With rev-vdW-DF2, we obtain for the band of the bend of CH bonded to two C and Ru (mixed with the C-C stretch of CH bonded to two C and Ru; the 2nd highest in wavenumber of 7 such; 2 modes per cell) at the reacting site after the step C5H5* → C5H4* + H* (earlier: Cp is adsorbed alone) on clean Ru(0001) (1.0 nm² supercell) (remark: not checked against measurements; the product may have lower forms) an infrared intensity (per cell, field normal to the surface) of 0.2 km/mol.
Calculations on an unsupported 0.42-nm-thick nanosheet with (10-11) faces, made of Re (space group P63/mmc) (4 atomic layers, both surfaces Re-terminated and cleaved 0.35 Å above the next layer, T = 300 K, transport along [1-210]) with PBEsol on rescaled r²SCAN geometries (remark: not checked against measurements) yield a ballistic conductance per width of 7.92 G₀/nm, a ballistic conductance per cross-sectional area of 1.46 ×10¹⁵ S/m², a ratio to the bulk's ballistic conductance per area of 1.26 and a ratio to the bulk's conductivity (at the same constant relaxation time) of 0.876.
Calculations on the silyl-transfer reaction YCl3 + SiH2Cl2 → Y(SiHCl2)Cl2 + HCl in the gas phase with ωB97X-D3(BJ) (remark: a species has a lower isomer; an atom bridges the metal and another atom in the product) yield a Y-Si distance (new bond in the first product) of 2.79 Å, a Y-Si Mayer bond order (new bond in the first product) of 0.62 and a Hirshfeld charge on the Y in the first product of 0.68 e.
Calculations on the etch step (*O)2Si(OH)2 + H2O(g) → (*O)Si(OH)3 + *OH (H2O breaking the Si-O back bond, with a neighbouring group of the surface as the proton's relay; once the site has reacted with 1 H2O) on amorphous Si2N2O with 1.7 NH2, 3.4 OH and 3.4 NH per nm² (at the Si that starts bonded to O at 1.60, O at 1.63, O at 1.63 and O at 1.63 Å, whose 1.63 Å bond breaks, 1.18 nm² cell) with transition-state theory on rev-vdW-DF2//r²SCAN+rVV10 (remark: r2SCAN+rVV10 missed its lab check on barriers; its edge-sharing tetrahedra may be unusually reactive; one patch of a glass that a learned potential made; one site of one small amorphous model; the surface is metastable, as it has a lower form) yield a log10 of the rate of crossing the barrier in s⁻¹ (from the gas at 1 Torr, per free site, 250 °C) of -0.7, a log10 of the rate of crossing the barrier in s⁻¹ (from the gas at 1 Torr, per free site, 600 °C) of 0.4, a log10 of the rate constant of crossing the barrier in s⁻¹ (from the adsorbed state, 25 °C) of -3.3, a log10 of the rate constant of crossing the barrier in s⁻¹ (from the adsorbed state, 250 °C) of 3.6 and a log10 of the rate constant of crossing the barrier in s⁻¹ (from the adsorbed state, 600 °C) of 7.3.
Calculations on interstitial F in Hf (space group P63/mmc) (P_HF = P_H2 = 1 bar, solid solution only, compounds not considered) with r2SCAN (remark: not checked against measurements; beyond the dilute limit, so only a formal value) yield a log10 of the solubility in F atoms per host atom (100 °C) of 11.1, a log10 of the solubility in F atoms per host atom (400 °C) of 4.2 and a log10 of the solubility in F atoms per host atom (800 °C) of 1.1.
With PBEsol, we obtain for layered hexagonal (held flat) Al0.75Sc0.25N with Mg on 8.33% of the cation sites and Hf on 8.33% of the cation sites (stress-free, one quasi-random Al28Sc12Hf4Mg4N48 cell) (remark: the same calculation in HSE06 missed its lab check) a calculated band gap (counting any defect levels) of 1.45 eV.
Calculations on wurtzite GaN alloyed with Sr and Ti at 4.17% and 4.17% of the cation sites, respectively (zero stress, one Ga44Sr2Ti2N48 SQS supercell, best unconstrained minimum-energy path found for switching 48 f.u.) with r²SCAN+rVV10 yield a volume per cation site (at the transition state) of 23.84 Å³, a c/a ratio (at the transition state) of 1.640 and a calculated band gap (at the transition state) of 1.83 eV.
Calculations on P at a vacancy trap on the Al sublattice of PtAl2 (space group Fm-3m) (4 Pt and 6 Al around the phosphorus atom) with r2SCAN yield a vibrational energy ħω of P in the fixed host (lowest of three modes) of 31 meV, a vibrational energy ħω of P in the fixed host (middle of three modes) of 31 meV and a vibrational energy ħω of P in the fixed host (highest of three modes) of 31 meV.
With HSE06 on r²SCAN geometries, we obtain for a Zn atom (bonded to 4 O; 3.81 Å from the defect) at an O vacancy holding one H (charge -1; as H on metal; the missing O was bonded to 1 Ga and 2 Zn; nearest metals Zn at 1.5 Å, Zn at 2.1 Å, Ga at 2.7 Å, Ga at 2.9 Å and Ga at 3.4 Å) in amorphous Ga-Zn-O with Ga:Zn = 1:1 (remark: such values missed their lab check; a learned potential made the glass; metals trap two of the electrons) a quadrupole coupling C_Q of ⁶⁷Zn of 34.6 MHz.
Calculations on an O atom (bonded to 2 Ga at 1.76 to 1.78 Å) in glassy Ga2O3 (quenched, defect-free, sample ID 5) with r²SCAN with semicore states (remark: such values missed their lab check; a learned potential made the glass) yield a quadrupole coupling C_Q of ¹⁷O of -6.28 MHz.
With transition-state theory with Eckart tunneling on ωB97M-V//ωB97X-D3(BJ), we obtain for the silyl-transfer reaction InF3 + Si2Cl6 → In(SiCl3)F2 + SiCl3F in the gas phase (remark: not checked against measurements) a log10 of the reaction probability per collision (100 °C, high-pressure limit) of -5.6, a log10 of the reaction probability per collision (200 °C, high-pressure limit) of -5.6, a log10 of the reaction probability per collision (300 °C, high-pressure limit) of -5.5 and a log10 of the reaction probability per collision (400 °C, high-pressure limit) of -5.5.
Calculations on an O vacancy near the interface of SiO2 on the polar faces of GaN (1.1 Å into the amorphous SiO2 from interface 2, the N face, (000-1), of GaN against SiO2, total charge 0, reaction: Si-Si + HF → Si-F + H-Si) with HSE06 (remark: one path at one site in one model; more than one step, with one saddle converged; not checked against measurements) yield a forward barrier of 2.03 eV and a reverse barrier of 1.88 eV.